Calculated properties

otherwise clean (110)-oriented GaAs surface, reaction CH3* + H* → CH4(g) (recombinative desorption) at two bonded surface atoms (Ga-CH3 and N-H), 1.35 nm² simulation cell; transition-state theory on rev-vdW-DF2//r2SCAN+rVV10 (remark: r2SCAN+rVV10 missed its lab check on barriers); log10 k (k in s⁻¹) at 400 °C -0.7; log10 k (k in s⁻¹) at 550 °C 1.9; log10 k (k in s⁻¹) at 700 °C 3.7
OH on S's site in free-standing monolayer MoSSe (Janus 2H); rev-vdW-DF2; favored charge state with the Fermi energy at the gap centre 1 e
alpha-Al2O3 (R-3c), defect pair of aluminum-site carbon and oxygen-site carbon, lowest-energy structure taken separately for each charge; r2SCAN (remark: not checked against measurements); P_min (q = -3, EF at VBM), lowest principal value of the elastic dipole tensor Pij (P > 0 for expansion) 4.6 eV; intermediate principal value of the force dipole tensor (elastic dipole, positive for dilation of the crystal) in the -3 charge state, EF at the valence band top 28.7 eV; elastic dipole tensor, max. principal value (q = -3, EF at VBM, > 0 for expansion) 40.9 eV
clean Cu(111) surface, surface Cu atom (bonded to 9 Cu, and to C of the adsorbate; 0.1 Å above the adsorbate-free surface's top heavy atom; one of 2 alike) beside intact adsorbed CF2, adsorbed at a surface density of 1.14 × 10¹⁴ per cm²; r2SCAN on r2SCAN+rVV10 geometries; Cu Bader charge (ground state) 0.10 e; final-state Bader charge of Cu, including the core-hole charge 0.56 e
amorphous InGa3Zn2O8 with an amorphous HfO2 overlayer, O atom (bonded to 1 H at 0.97 Å and 2 Ga at 1.83 to 1.99 Å; bonded to the added H; 3.1 Å into the amorphous InGa3Zn2O8 from the interface) at Sn on Ga's site with added H (charge +2; 2.3 Å into the amorphous InGa3Zn2O8 from the interface) in a stack; HSE06 ΔSCF (remark: atoms' shifts narrowly missed their lab check; one small model of the interface; includes a wider rearrangement of the stack; atoms move off their sites); O 1s CLS vs. the same atom with the defect absent 1.57 eV
monoclinic HfO2, defect pair of hafnium-site magnesium and hafnium-site tantalum, charge -2, spin 1/2, about C1 symmetry, nucleus: Mg with 6 O at 2.04 to 2.26 Å, part of the defect, 3.15 Å from the atom with the most spin; r2SCAN on HSE06 geometries (remark: the isotropic part lacks core polarization); ²⁵Mg isotropic hyperfine coupling constant -0.93 MHz; anisotropic ²⁵Mg hyperfine coupling constant b (A∥ = a + 2b) -0.13 MHz
amorphous oxide of In and Zn in the atomic ratio 1:3, In atom (neighbours O at 2.05, 2.13, 2.22, 2.23, 2.28 and 2.44 Å; nearest metal In at 3.20 Å; 2.62 Å from the defect) at interstitial H (charge +1; as a hydroxyl; nearest metals Zn at 2.4 Å, In at 2.5 Å, Zn at 2.5 Å, In at 2.6 Å and Zn at 3.0 Å); r2SCAN (remark: not checked against measurements; a learned potential made the glass; without the cell's charged background, about 0.2 eV higher per unit of positive charge; with the core hole its sign may differ); In 1s binding energy shift without final-state effects, relative to the In average in the defect-free film 0.37 eV; initial-state In 1s core-level binding energy shift relative to the same atom in the defect-free structure 0.38 eV
SiO2/4H-SiC structure with polar interfaces, added P atom (bonded to 3 Si at 2.17 to 2.19 Å; 0.3 Å into the 4H-SiC from the interface at the C face (000-1) of 4H-SiC) at a C dangling bond (backed by three Si) with P in place of the C (charge 0; 0.3 Å into the 4H-SiC from the interface at the C face (000-1) of 4H-SiC) in a stack; HSE06 (remark: one small model of the interface); ground-state IAO charge of P -0.31 e
Rh(C2H4)2(acac) adsorbed on Rh(211) precovered with 1.7 acac per nm², 1.78 nm² cell, acac: acetylacetonate; rev-vdW-DF2; Bader net charge Q_ads -0.35 e; adsorption-induced work function change -0.71 eV; ω_max of the adsorbate (harmonic) 3127 cm⁻¹
Ga2O3 with an amorphous structure, H atom (neighbours Ga at 1.64 Å (which has 4 O), Ga at 2.13 Å (4 O); nearest O at 2.48 and 2.55 Å) at an O vacancy holding one H (charge -1; as H on metal; the missing O was bonded to 3 Ga; nearest metals Ga at 2.0 Å, Ga at 2.0 Å, Ga at 2.6 Å, Ga at 2.7 Å and Ga at 3.0 Å); r2SCAN (remark: such values missed their lab check, which had only other elements; a learned potential made the glass; metals trap two of the electrons); C_Q (e²qQ/h) of ²H 0.066 MHz; EFG tensor asymmetry 0.05
antiparallel bilayer of CdCl2 on HfSe2 with its upper layer shifted 7/12 of the cell's long diagonal from AbC CbA stacking, ABC notation read from the bottom, anion planes capitalized, common strained lattice, AbC AcB reached at 1/3; r2SCAN+rVV10 (remark: not checked against measurements); energy difference relative to the AbC AcB stacking configuration 13.60 meV per unit cell; van der Waals gap (distance between facing atomic planes) 3.203 Å; electrostatic potential difference (vacuum above minus vacuum below) 43.3 mV
bare Mo(110), ordered monolayer of the phosphonic acid C11H26NO3P (R-PO(OH)2 → RPO3H* + ½ H2, R = 11-aminoundecyl), 3.58 molecules per nm², 1 per cell; r2SCAN+rVV10 on rev-vdW-DF2 geometries (remark: this kind of calculation missed its lab check; such changes were mostly too negative); work function change upon coating -1.97 eV
an O vacancy near the interface of SiO2 on Si(110), 2.6 Å into the amorphous SiO2 from interface 1, total charge 0, reaction: Si-Si + a free H atom → Si• + H-Si, or a bridge of H; RPBE (remark: one path at one site in one model; not checked against measurements); ΔE = E_final − E_initial -0.98 eV
α-cristobalite SiO2(101) surface with 4.9 single silanol groups per nm², Si atom (in C6H18SbSi2Sn; bonded to 3 C and Sb; one of 2 alike) of the adsorbed product of the step O-SnCl* + Sb(SiMe3)3 → O-Sn(Sb(SiMe3)2)* + SiMe3Cl (earlier: SnCl2 binds at O-H and loses Cl as HCl), adsorbed at a surface density of 0.61 × 10¹⁴ per cm²; r2SCAN ΔSCF on r2SCAN+rVV10 geometries (remark: not checked against measurements; the product may have lower forms); initial-state part of the Si 2p3/2 shift (relative to Si bonded to 3 C and Sb in gaseous Sb(SiMe3)3) 0.33 eV
amorphous-phase Al3O3N, one N2 molecule, at one cell's bottleneck, in a ring of 6 Al, 1 N and 5 O atoms, centred 0.91 Å from the nearest atom of the undisturbed glass, closest contact N to Al 2.17 Å, at the transition state; r2SCAN+rVV10 (remark: a learned potential made the glass; bonds of the glass change; for the intact gas, which may also react with the glass); largest harmonic wavenumber of the guest species with the host immobilized 2380 cm⁻¹; 2nd highest guest harmonic frequency in the frozen-host approximation 410 cm⁻¹; 3rd highest harmonic normal-mode frequency of the gas species with the glass network fixed 380 cm⁻¹; 4th highest harmonic frequency of the guest (host atoms fixed) 290 cm⁻¹; 5th highest harmonic frequency of the guest (host atoms fixed) 270 cm⁻¹
subsurface interstitial Si under the Al-terminated θ-CuAl2(001) surface, 1.4 Si atoms/nm², most stable site 2.15 to 5 Å deep; BEEF-vdW on rescaled rev-vdW-DF2 geometries (remark: the same calculation in rev-vdW-DF2 missed its lab check on pure metals; metastable, as a structure with a displaced host atom lies lower); absorption energy (Si taken from solid Si, negative if exothermic) 1.74 eV; ΔE vs. Si(ads) 1.70 eV
MoSi2 (I4/mmm), decohesion at a (001) layer of interstitial boron atoms, C11b structure with 2.44 B atoms per nm² (equivalently 1 per 4 2D primitive cells), neutral cell, separation between planes 1.33 Å apart, both cleavage faces terminated by Si; r2SCAN; energy per unit area to pull the two half-crystals rigidly apart by 0.25 Å 0.365 J m⁻²; energy per unit area to pull the two half-crystals rigidly apart by 0.45 Å 0.949 J m⁻²; energy per unit area to pull the two half-crystals rigidly apart by 0.53 Å 1.205 J m⁻²; energy per unit area to pull the two half-crystals rigidly apart by 0.65 Å 1.589 J m⁻²; energy per unit area to pull the two half-crystals rigidly apart by 0.9 Å 2.323 J m⁻²; energy per unit area to pull the two half-crystals rigidly apart by 1.4 Å 3.327 J m⁻²
Ca and Ti co-doped wurtzite AlN (16.7% and 16.7% of cation sites, respectively), +2% biaxially strained (0001) film, disorder represented by a single Al32Ca8Ti8N48 SQS, concerted polarization flip through the flat-layered hexagonal structure; r2SCAN (remark: not checked against measurements); polarisation switching barrier 224.0 meV per formula unit; energy difference between the reversed and initial states at fixed dopant positions -4.3 meV per formula unit; c-axis spontaneous polarization, half the polarization change on switching 108.9 μC/cm2
the reaction SiHCl3* → SiHCl2* + Cl* on Si-terminated TaSi2(10-12) precovered with 7.9 CH3O per nm², 1.53 nm² cell; harmonic transition-state theory on RPBE//rev-vdW-DF2 (remark: the surface itself rearranges; the layer rearranges into a lower form than its reference; an adsorbed state may be short-lived; the layer has a lower arrangement that the search missed; counts from the reactant's rearranged layer; the top may be too high, as its layer is in a higher form than the reactant's; the search may have missed a lower arrangement of the layer; may include a further rebuilding of the surface; the barrier may be too low, as DFT didn't follow the whole path; the reactant is unbound in this method, so this means little); log10 of the forward rate constant in s⁻¹ at 200 °C -5.3; log10 of the forward rate constant in s⁻¹ at 300 °C -2.4; log10 of the forward rate constant in s⁻¹ at 400 °C -0.3
amorphous In-Ga-Zn oxide (In:Ga:Zn = 5:1:6), Ga atom (bonded to 4 O; 2.62 Å from the defect) at interstitial H (charge -1; as a hydroxyl; nearest metals Zn at 2.5 Å, Zn at 2.6 Å, Ga at 2.6 Å, Zn at 2.7 Å and Zn at 3.0 Å); LAK on r2SCAN geometries (remark: such values missed their lab check; a learned potential made the glass; it may ionize in a larger cell; metals trap two of the electrons, and in HSE06 such forms are almost never as stable as charge +1; includes a lasting rearrangement of the glass); C_Q (e²qQ/h) of ⁷¹Ga 20.9 MHz
zinc-blende SiGe, defect pair of silicon-site gallium and an interstitial hydrogen atom, an ordered alloy, charge -1, spin 1/2, about Cs symmetry, nucleus: Ge with 1 H at 1.72 Å, 2 Si at 2.36 Å and 1 Ga at 2.40 Å, 3.29 Å from the atom with the most spin; PBEsol on HSE06 geometries (remark: this charge is never the stable one; probably depends on the cell's size); Voronoi spin population of the atom 0.084 electrons
rutile SnO2, defect pair of tin-site gallium and tin-site niobium, lowest-energy structure taken separately for each charge; DD-r2SCAN (remark: not checked against measurements); Ω_rel for q = +1 with EF at the valence-band maximum -4.8 Å3; relaxation volume (charge state +1, electron reservoir at the CBM) 3.8 Å3
reaction HfH(cyclo[CCHCHCHCH])(Cp)* → HfH(Cp)* + cyclo[CCHCHCHCH]* on Hf/N-terminated HfN(100); RPBE//rev-vdW-DF2 (remark: this method puts whole depositions too far uphill); surface reaction energy ΔE, each adsorbate in its own cell 1.11 eV
wurtzite ZnO (P63mc), N on O's site next to S on O's site, charge +2, C1 symmetry, local vibrational mode: the highest of 4, shared by the defect's S and N; r2SCAN; KE(defect N)/KE(mode) 0.71; KE(defect S)/KE(mode) 0.28; angle of the mode eigenvector to the crystallographic c axis at the defect's nitrogen atom 88 °